Simulation summary

According to r²SCAN+rVV10, BiIn$_{3}$Te$_{2}$ [No. 139] has a ρ of 7.51 g cm⁻³, an energy above the convex hull of competing phases of 30 meV per atom, a cohesive energy E$_{c}$ of 2.86 eV atom⁻¹ and an electronic density of states at the Fermi level N(E$_{F}$) of 0.33 per eV per atom.